Calculated properties

| Compound | System | Functional | Remark | Isotropic Si-29 hyperfine coupling of the atom with the most spin (charge state +1) [MHz] |
|---|---|---|---|---|
| O vacancy close to the interface between SiO2 and 4H-SiC(1-100) | 4.4 Å into the amorphous SiO2 from interface 1, at a site bonded to 2 Si | HSE | one site in one model; this method missed its lab check | -1186.6 |